At the r2SCAN level, Te on Si's site at the Frank partial of interstitial type in Si (Fd-3m) (Burgers vector 1/3⟨111⟩, line along ⟨110⟩, fault plane (111), core structure: 5/7 ring, with every atom fourfold, one defect per 15.4 Å of line) shows a d<sub>NN</sub>(Te) at the dislocation core, q = +1 of 2.63 Å, a Löwdin atomic charge of Te at the dislocation core (defect charge state +1) of 0.29 e, a m<sub>Hirshfeld</sub>(Te) at the dislocation core, q = +1 of 0.06 μB, a separation between the most favourable binding site and the centre of the dislocation core in charge state +1 of 3.6 Å and an excess Voronoi cell volume in the defect-free core at its preferred segregation site (charge state +1) of 10.2 %.
According to r2SCAN, Te_As substitutional defect at a 90° Shockley partial with Ga core in cubic gallium monoarsenide (F-43m) (Burgers vector 1/6⟨112⟩, line along ⟨110⟩, glide plane (111), core structure: glide set, with the double-period reconstruction, one defect per 16.0 Å of line) has a shortest interatomic distance from Te in the bulk crystal (charge state +1) of 2.68 Å and a Löwdin charge of Te in the bulk, charge state +1 of 0.30 e.